clean Al(111), Cl atom (in Cl5Si2; bonded to Si; one of 4 alike) of reacted Si2Cl6 (split into Cl5Si2 (on Al) and Cl (on Al)), coverage 0.91 per nm²
functional: r²SCAN+rVV10
remark: other products may be lower
Cl–Si bond length: 2.03 Å
vertical offset Δz from the highest non-H atom of the pre-adsorption surface: 5.8 Å

bare Ir(111), Cl atom (bonded to Si) of intact adsorbed SiCl2, coverage 0.98 per nm²
functional: r²SCAN+rVV10
remark: at best metastable, as a reacted form is lower
Cl–Si bond length: 2.04 Å
vertical offset Δz from the highest non-H atom of the pre-adsorption surface: 3.6 Å